LaCu2BiO2Te2 in P4mm, no. 99, Sn_{Bi} center, 1 in 4
functional: DFT-HSE06
remark: doubtful: it includes the strain energy of another functional's geometry
ΔE_sub: -0.05 eV

TaNb3W3Mo in R3m, no. 160
functional: DFT-HSE06
average DOS within approximately ±0.4 eV of the Fermi level: 0.647 states/eV per atom

Hf2Rh in Fd-3m
functional: HSE12s
average DOS within approximately ±0.4 eV of the Fermi level: 0.674 states/eV per atom

PtPdSi in Pnma, no. 62
functional: r2SCAN+SOC
average DOS within approximately ±0.4 eV of the Fermi level: 0.183 states/eV per atom